When a (1 0 0) slab of GeOSe2Sr (P212121) (9.3 Å film) is calculated with HISS, the ionization energy is 6.34 eV.
When a two-dimensional structure of At2Cd (R-3m) (2 layers) is calculated with r²SCAN+D3(BJ), the ionization energy is 6.01 eV.
When a (0 0 1) slab of H4N2Sr (I41/amd) (10.9 Å film) is calculated with GGA-PBEsol, the ionization energy is 3.84 eV.
When the (010) surface of Mn2Ag2AlS6 (C2/m) (10.1 Å film) is calculated with r²SCAN, the ionization energy is 5.49 eV.
We ran HSE on a (0 1 0) slab of NaC (sodium carbide) (Immm) (13.5 Å film) and found that its ionization energy is 6.05 eV.
When a (010)-oriented film of Al5As2P3 (about 8 Å thick ({110} on the underlying cubic axes)) is calculated with HSE, the ionization energy is 6.11 eV.
When a (1 1 0) slab of Pb2SSe (I41/amd) (10.6 Å film) is calculated with optB88-vdW, the ionization energy is 4.52 eV.
When a (0 0 1) slab of Cu2HfS2Se (C2/m) (6.6 Å film) is calculated with r²SCAN+rVV10, the ionization energy is 4.51 eV.
We ran GGA-PBEsol on a (10-10) slab of PdTl2F6 (palladium thallium fluoride) (P-3m1) (10.2 Å film) and found that its ionization energy is 6.67 eV.
When the neutral Ga vacancy (V(Ga)) (site 5 of 8) in a sheet of Ga4SSeTe2 (32-atom cell) is calculated with TM (remark: doubtful), the ionization energy is 5.34 eV.
When a (1 0 0) slab of Cu2HfS3 (copper hafnium sulfide) (P21/m) (6.0 Å film) is calculated with HSE12s+SOC, the ionization energy is 5.64 eV.
When a (0 0 1) slab of BeAs2 (beryllium arsenide) (P21/c) (11.0 Å film) is calculated with r²SCAN, the ionization energy is 5.28 eV.
When a two-dimensional structure of O5SeU (P21/m) (1 layer) is calculated with r²SCAN+D3(BJ)-ATM, the ionization energy is 7.58 eV.
We ran GGA-PBEsol on a (11-20) slab of LiTbSe2 (lithium terbium selenide) (R-3m) (8.1 Å film) and found that its ionization energy is 4.30 eV.
We ran r²SCAN on a sheet of HfSTe (P3m1) (2 layers) and found that its ionization energy is 4.80 eV.
We ran SOGGA on a (11-20) slab of Mg2Se4TeZn3 (R3m) (6.2 Å film) and found that its ionization energy is 5.65 eV.